Calculated properties

Within DFT-r2SCAN, a (010)-oriented surface of SrZrSi2O7 (space group P21/c, monoclinic) (terminated by SrZr over O) is found to have an E − E_VBM of occupied surface states of 0.61 eV, a depth of empty surface states below the conduction band minimum of 1.81 eV and a direction-averaged surface stress (tensile positive) of 0.5 N/m.
Within DFT-r2SCAN, a (01-12)-oriented surface of Ba2La2ZnW2O12 (space group R-3, rhombohedral) (terminated by O over La) is found to have an E − E_VBM of occupied surface states of 0.36 eV and a direction-averaged surface stress (tensile positive) of 0.2 N/m.
Within DFT-r2SCAN, a (110)-oriented surface of pyrite-type OsS2 (space group Pa-3, cubic) (terminated by S over Os2S2) is found to have an E − E_VBM of occupied surface states of 0.30 eV and a direction-averaged surface stress (tensile positive) of 0.1 N/m.
The (10-2) surface of CaZrGeO5 (space group P-1) (ending in O over O and O) was studied in DFT-r2SCAN, where its E − E_VBM of occupied surface states equals 0.71 eV and its direction-averaged surface stress (tensile positive) equals 0.7 N/m.
A (100)-oriented surface of AgGaGeSe4 (space group I-4, tetragonal) (terminated by half a layer of Se over half a layer of Se and AgGaGe) was studied in r2SCAN+rVV10, where its E − E_VBM of occupied surface states equals 0.43 eV and its direction-averaged surface stress (tensile positive) equals -0.1 N/m.
Within r2SCAN+U, the (0001) surface of LaCrTeO6 (space group P-31c) (ending in half a plane of La over 3 O) is found to have an E − E_VBM of occupied surface states of 0.44 eV, a depth of empty surface states below the conduction band minimum of 0.43 eV and a direction-averaged surface stress (tensile positive) of -1.5 N/m.
A (110)-oriented surface of strontium copper oxide Sr3Cu2O5 (space group Immm, orthorhombic) (terminated by half a layer of O over Sr3Cu2O3) was studied in DFT-r2SCAN, where its E − E_VBM of occupied surface states equals 0.34 eV, its depth of empty surface states below the conduction band minimum equals 0.19 eV and its direction-averaged surface stress (tensile positive) equals 0.6 N/m.
Within r2SCAN+U, a (111)-oriented surface of vanadium oxide V2O3 (space group Iba2, orthorhombic) (terminated by 3 O over 2 O) is found to have an E − E_VBM of occupied surface states of 0.25 eV and a direction-averaged surface stress (tensile positive) of 2.3 N/m.
Within r2SCAN+U, the (110) surface of HfVO4 (space group I41md) (ending in O over O and HfV) is found to have an E − E_VBM of occupied surface states of 0.44 eV and a direction-averaged surface stress (tensile positive) of 0.5 N/m.
Within r2SCAN+rVV10, a (40-1)-oriented surface of lithium niobium oxide Li2Nb4O11 (space group C2/m, monoclinic) (terminated by O over Li (out of LiO), half a layer of Nb, 2 O, O (out of LiO) and Nb) is found to have an E − E_VBM of occupied surface states of 0.78 eV and a direction-averaged surface stress (tensile positive) of 0.6 N/m.
The (001) surface of Li2SeO4·H2O (space group P21) (ending in H over O) was studied in DFT-r2SCAN, where its E − E_VBM of occupied surface states equals 0.17 eV and its direction-averaged surface stress (tensile positive) equals 0.2 N/m.
Within r2SCAN+U, the (100) surface of BaMnF4 (space group Cmc21) (ending in half a plane of BaMnF4 over BaMnF4) is found to have an E − E_VBM of occupied surface states of 0.20 eV, a depth of empty surface states below the conduction band minimum of 0.28 eV and a direction-averaged surface stress (tensile positive) of 0.5 N/m.
A (210)-oriented surface of δ-Y2Si2O7 (space group Pnma, orthorhombic) (terminated by O over O and O) was studied in DFT-r2SCAN, where its E − E_VBM of occupied surface states equals 0.61 eV, its depth of empty surface states below the conduction band minimum equals 0.58 eV and its direction-averaged surface stress (tensile positive) equals 0.2 N/m.
A (210)-oriented surface of cubic BaSnO3 (terminated by half a layer of BaO over SnO2) was studied in DFT-r2SCAN, where its E − E_VBM of occupied surface states equals 0.14 eV and its direction-averaged surface stress (tensile positive) equals 0.3 N/m.
Within DFT-r2SCAN, the (31-1) surface of Sr2Ru3O8 (space group C2/m) (ending in O over O and Ru) is found to have an E − E_VBM of occupied surface states of 0.11 eV and a direction-averaged surface stress (tensile positive) of 0.6 N/m.
The (100) surface of C7H9BrCuN (space group C2/c) (ending in 2 H over 2 H and 2 C) was studied in r2SCAN+rVV10, where its E − E_VBM of occupied surface states equals 0.12 eV and its direction-averaged surface stress (tensile positive) equals 0.1 N/m.
Within DFT-r2SCAN, a (100)-oriented surface of Ca2MgAl2Si3O12 (space group P-1, triclinic) (terminated by 2 O (out of Si2O4) over Si2O2 (out of Si2O4) and O) is found to have an E − E_VBM of occupied surface states of 1.10 eV, a depth of empty surface states below the conduction band minimum of 0.49 eV and a direction-averaged surface stress (tensile positive) of 2.4 N/m.
Within r2SCAN+rVV10, a (110)-oriented surface of calcium zirconium selenide Ca6ZrSe8 (space group Fm-3m, cubic) (terminated by half a layer of Se over half a layer of Ca, half a layer of Se and Ca2ZrSe4) is found to have an E − E_VBM of occupied surface states of 0.29 eV and a direction-averaged surface stress (tensile positive) of 0.3 N/m.
Within DFT-r2SCAN, a (10-2)-oriented surface of yttrium gold fluoride Y2Au5F21 (space group P2/c, monoclinic) (terminated by F over F and F) is found to have an E − E_VBM of occupied surface states of 0.28 eV and a direction-averaged surface stress (tensile positive) of 0.6 N/m.
Within DFT-r2SCAN, the (101) surface of NdSeF (space group P4/nmm) (ending in Se over F) (remark: 4f levels left out) is found to have an E − E_VBM of occupied surface states of 0.25 eV and a direction-averaged surface stress (tensile positive) of 2.2 N/m.
Within DFT-r2SCAN, a (001)-oriented surface of strontium iridium oxide SrIrO4 (space group C2/c, monoclinic) (terminated by O over O and SrIr) is found to have an E − E_VBM of occupied surface states of 0.51 eV and a direction-averaged surface stress (tensile positive) of -1.4 N/m.
The (01-1) surface of Yb2(C2O4)(HPO3)2·4H2O (space group P-1) (ending in H over OH) was studied in DFT-r2SCAN, where its E − E_VBM of occupied surface states equals 0.17 eV and its direction-averaged surface stress (tensile positive) equals 0.0 N/m.
Within DFT-r2SCAN, the (31-1) surface of MgGa2F6 (space group C2/c) (ending in half a plane of F over F, half a plane of F and F) is found to have an E − E_VBM of occupied surface states of 0.27 eV and a direction-averaged surface stress (tensile positive) of 0.9 N/m.
Within r2SCAN+U, a (100)-oriented surface of orthorhombic LaFeO3 (space group Pnma, orthorhombic) (terminated by 2 O over La) is found to have an E − E_VBM of occupied surface states of 0.14 eV and a direction-averaged surface stress (tensile positive) of 1.3 N/m.
A (101)-oriented surface of silver magnesium aluminum sulfide AgMg2AlS4 (space group I-42m, tetragonal) (terminated by half a layer of Ag over S) was studied in DFT-r2SCAN, where its E − E_VBM of occupied surface states equals 0.37 eV and its direction-averaged surface stress (tensile positive) equals -0.2 N/m.
The (110) surface of Li4Ga3Si3O12Br (space group P-43n) (ending in half a plane of Li2Br over O) was studied in DFT-r2SCAN, where its E − E_VBM of occupied surface states equals 1.30 eV, its depth of empty surface states below the conduction band minimum equals 0.25 eV and its direction-averaged surface stress (tensile positive) equals -0.5 N/m.
Within DFT-r2SCAN, a (100)-oriented surface of barium platinum sulfide BaPt2S3 (space group P41212, tetragonal) (terminated by Pt over S) is found to have an E − E_VBM of occupied surface states of 0.15 eV, a depth of empty surface states below the conduction band minimum of 0.99 eV and a direction-averaged surface stress (tensile positive) of 0.0 N/m.
Within r2SCAN+rVV10, a (10-11)-oriented surface of Sr3Se2S (space group P-3m1, trigonal) (terminated by half a layer of Sr over Se, Sr and S) is found to have an E − E_VBM of occupied surface states of 0.20 eV and a direction-averaged surface stress (tensile positive) of 0.2 N/m.
The (01-12) surface of LuCuO2 (space group R-3m) (ending in O over LuCu) was studied in DFT-r2SCAN, where its E − E_VBM of occupied surface states equals 0.18 eV and its direction-averaged surface stress (tensile positive) equals 0.4 N/m.
A (11-20)-oriented surface of rubidium nickel bromide RbNiBr3 (space group P63/mmc, hexagonal) (terminated by Br over RbNiBr) was studied in r2SCAN+U+rVV10, where its E − E_VBM of occupied surface states equals 0.39 eV and its direction-averaged surface stress (tensile positive) equals -0.1 N/m.
A (001)-oriented surface of lutetium niobium oxide LuNbO4 (space group P2/c, monoclinic) (terminated by O over O and LuNb) was studied in DFT-r2SCAN, where its E − E_VBM of occupied surface states equals 0.17 eV and its direction-averaged surface stress (tensile positive) equals 3.0 N/m.
The (111) surface of MgSc2O4 (space group Fd-3m) (ending in half a plane of Sc over Mg) was studied in DFT-r2SCAN, where its E − E_VBM of occupied surface states equals 0.53 eV, its depth of empty surface states below the conduction band minimum equals 1.51 eV and its direction-averaged surface stress (tensile positive) equals -1.9 N/m.